Calculated properties

ordered Ba$_{0.5}$Sr$_{0.5}$Nb$_{2}$O$_{6}$ (P2/m)
functional: hybrid DFT (HSE06)
avg. distance from Ba to its 10 NNs: 2.827 Å
avg. distance from Sr to its 10 NNs: 2.787 Å